[r²SCAN] Ta3AlC2 MAX phase, dilute Cu impurity (remark: it replaces Al): enthalpy of dissolution per solute atom at saturation = 1.04 eV, volume difference relative to the pure host = -0.4 Å³ per solute atom
[r²SCAN] Ba2ErCu4O8 [Cmmm], (001) surface, ending in Ba2ErO2 over Cu4O6 and, on the other side, ending in Cu4O6 over Ba2ErO2: γ_avg = 1.20 J m⁻², tensile surface stress averaged over both faces and all in-plane directions = 1.6 N/m
[r2SCAN with HSE06 band edges] silver magnesium gallium fluoride (AgMgGaF6) [P-31c, trigonal], Sr_Ag center (remark: further charges may be stable): charge-state transition level (+1/-1) referenced to the VBM = 4.04 eV, charge-state transition level (+1/-1) under the CBM = 0.52 eV
[r²SCAN] tetragonal Pt2Si, dilute Nb impurity (remark: it replaces Si): enthalpy of dissolution per solute atom at saturation = 1.87 eV, volume difference relative to the pure host = 10.2 Å³ per solute atom
[HSE06] yttrium tantalum oxide (Y3TaO7) [Cmcm, orthorhombic], (110) facet, terminated by half a plane of O, with 2 O and Y beneath, from the bulk band edges: E_vac − E_CBM = 1.8 eV
[r²SCAN] titanium chromium silicide (Ti4CrSi3) [I4/mcm, tetragonal], (211) facet, Ti-terminated, with 2 Ti beneath: directionally averaged tensile surface stress = 1.5 N/m
[r²SCAN] weberite-type Gd3NbO7 [C2221, orthorhombic], (110) facet, O-terminated, with 2 O beneath, from the bulk band edges: ionization potential (IP) = 6.2 eV
[r2SCAN+U+rVV10] CoO2 [C2/m]: magnetic moment = 0.0 μB per atom
[r2SCAN with HSE06 band edges] Ag3AsS4 [I-42m, tetragonal], V_Ag center, lattice site 2a (0 0 0), growth environment most favourable for its incorporation: energy of formation for net charge 0 with the electron chemical potential at the VBM = 1.10 eV, energy of formation for net charge -1 with the electron chemical potential at the VBM = 1.19 eV
[r²SCAN] V1.5Ti0.5GeC [P63/mmc, hexagonal], configurationally random alloy: V/N = 12 Å³ per atom
[r2SCAN+rVV10] strontium ruthenium boride (SrRuB) [P4/nmm, tetragonal]: V/N = 24 Å³ per atom
[r2SCAN+rVV10 with HSE06 band edges] strontium magnesium arsenide (SrMg2As2) [P-3m1, trigonal], As_i center, at the allowed chemical potentials that minimize its formation energy (remark: further charges may be stable): formation energy with the Fermi level at midgap = 2.84 eV
[r²SCAN] CuSbOSe [Aem2], (110) surface, ending in Sb over Se, from the bulk band edges: E_vac − E_CBM = 4.0 eV
[r²SCAN] Pd-Mn-Sn compound Pd2MnSn [Fm-3m, cubic]: formation enthalpy = -0.5 eV atom⁻¹
[r2SCAN with HSE06 band edges] CdSiAsP [Cc, monoclinic], Nb_Si center: charge-state transition level (+1/0) referenced to the VBM = 0.59 eV, charge-state transition level (+1/0) under the CBM = 1.23 eV, charge-state transition level (0/-1) referenced to the VBM = 1.33 eV, charge-state transition level (0/-1) under the CBM = 0.49 eV
[r2SCAN+rVV10 with HSE06 band edges] Pd(IO3)2 [Pbca], interstitial O: charge-state transition level (-1/-2) referenced to the VBM = 1.93 eV, charge-state transition level (-1/-2) under the CBM = 0.92 eV
[r2SCAN with HSE06 band edges] barium calcium gallium oxide (BaCaGa4O8) [Imm2, orthorhombic], V_O center, Wyckoff 4d, x = 0, y = 0.33, z = 0.08 (remark: further charges may be stable): emission FWHM at 300 K for electron capture in charge state +1 = 0.71 eV
[r²SCAN] titanium tin oxide (Ti3SnO7) [P21/m, monoclinic], neutral V_O center, Wyckoff position 2e at (0.34, 0.25, 0.45), O-rich limit (remark: Another defect let the crystal relax to a form that is 3 meV per atom lower, so the crystal is unstable at 0 K): formation energy = 4.5 eV
[r2SCAN+rVV10 with HSE06 band edges] AlSiSe3 [P-31m, trigonal], F_Se center (remark: further charges may be stable): FWHM at 300 K of the luminescence from hole capture by a centre of charge -1 = 0.41 eV
[r²SCAN] Y2IrO6 [P21/c], (10-2) surface, ending in O over O and Y: local magnetic moment of the topmost Ir atoms = 1.04 μB
[r2SCAN+rVV10] BaRhB [P4/nmm]: magnetic moment = 0.0 μB per atom
[r2SCAN+rVV10 with HSE06 band edges] GaPoBr [P21/c, monoclinic], V_Ga center, at the allowed chemical potentials that minimize its formation energy: formation energy with the Fermi level at midgap = 1.92 eV
[r2SCAN with HSE06 band edges] chalcopyrite AgAlSe2 [I-42d], F on Se's site, in the growth that favours it most: energy of formation for net charge +1 with the electron chemical potential at the VBM = 0.53 eV, energy of formation for net charge 0 with the electron chemical potential at the VBM = 2.70 eV, energy of formation for net charge -1 with the electron chemical potential at the VBM = 3.87 eV
[r²SCAN] double perovskite La2MgGeO6: ΔE_hull = 0.0 meV per atom, cohesive energy per atom = 6.17 eV atom⁻¹, mass density = 6.66 g/cc
[HSE06] calcium actinium silver telluride (CaAcAgTe3) [P21/m, monoclinic], Sr_Ag center: charge-state transition level (+1/0) referenced to the VBM = 1.45 eV, charge-state transition level (+1/0) under the CBM = 0.03 eV
[r²SCAN] Y-V-Al compound YV2Al20 [Fd-3m, cubic], (111) facet, terminated by 3 Al, with VAl3 beneath: electron work function = 4.3 eV
[r2SCAN with HSE06 band edges] scheelite-type KIO4, V_K center (remark: further charges may be stable): zero-phonon transition energy for electron capture by the q = 0 defect = 2.63 eV, lattice relaxation energy for electron capture by the 0 charge state = 1.89 eV, mean energy of the phonons coupled to electron capture by a center of charge 0 = 47 meV, S (Huang–Rhys, lower bound) for e⁻ capture at q = 0 = 40.3, configuration-coordinate crossing-point barrier for electron capture by the 0 charge state = 0.07 eV
[r²SCAN] BaSrHfSnO6 [F-43m, cubic], (100) facet, HfSnO4-terminated, with BaSrO2 beneath and, on the other side, BaSrO2-terminated, with HfSnO4 beneath: γ_avg = 1.23 J m⁻², occupied surface-state energy relative to the VBM = 0.40 eV, surface LUMO depth below the bulk conduction band minimum = 1.78 eV, tensile surface stress averaged over both faces and all in-plane directions = 2.2 N/m
[r²SCAN] gamma-TiCu, (101) facet, Cu-terminated, with Cu beneath: electron work function = 4.2 eV
[r2SCAN+U] strontium chromium fluoride (SrCrF4) [I4/mcm, tetragonal], (101) facet, F-terminated, with Sr beneath, from the bulk band edges: E_vac − E_CBM = 0.6 eV
[r2SCAN+rVV10] rock-salt MnTe [Fm-3m], (111) surface, ending in half a plane of Mn over Te: occupied surface-state energy relative to the VBM = 0.24 eV, directionally averaged tensile surface stress = -1.5 N/m
[r²SCAN] Cr0.062Hf0.938O2 [P21/c, monoclinic], configurationally random alloy: average hafnium–oxygen nearest-neighbour (NN) separation = 2.14 Å, average chromium–oxygen nearest-neighbour (NN) separation = 2.05 Å